Simulation summary

Formula & Theory & Remark & Electronic dielectric constant & Static relative permittivity \\
\hline
amorphous Zn29.4Al14.2In2.3O54.1 & r²SCAN+rVV10 & a learned potential made the glass & 3.53 & 10.9 \\
amorphous IZO (In:Zn = 69:31) & r²SCAN+rVV10 & a learned potential made the glass & 4.57 & 16.1 \\
amorphous Si oxynitride with 83% N & r²SCAN+rVV10 & a learned potential made the glass & 3.80 & 7.77 \\
amorphous In13.8Mg11.4Sn9.1Hf5.1O60.6 & r²SCAN+rVV10 & a learned potential made the glass & 4.02 & 16.7 \\
amorphous In16.1O58.1Ga16.1Zn9.7 & r²SCAN+rVV10 & a learned potential made the glass & 4.09 & 14.0 \\
amorphous Zr25.9Al6.9Sr5.7La2O36.9N22.6 & r²SCAN+rVV10 & a learned potential made the glass & 5.06 & 21.0 \\
amorphous Si60Al32Zr8 oxynitride with 51% N & r²SCAN+rVV10 & a learned potential made the glass & 3.55 & 8.68 \\
amorphous Ga28Sb12Se60 & r²SCAN+rVV10 & a learned potential made the glass & 7.81 & 15.9 \\